Formula	Symmetry	Theory	Shear modulus [GPa]	Young's modulus [GPa]
magnesium nickel silicide (MgNiSi2)	P21/m, monoclinic	r2SCAN	48	126